DFT results

With r²SCAN+rVV10, we obtain for VMn in Pm-3m (face: (1 0 0)) a contribution of {100} to the surface area of the equilibrium crystal shape (ECS) of 24 %.